{"compound": "N-decorated O vacancy near the interface of amorphous SiO2 on amorphous InGaZnO4", "system": "1.2 Å from interface 2 on the amorphous InGaZnO4 side", "method": "HSE06", "remark": "one site in one model; this method missed its lab check", "isotropic N-14 hyperfine coupling of the atom with the most spin (charge state 0) [MHz]": 30.9}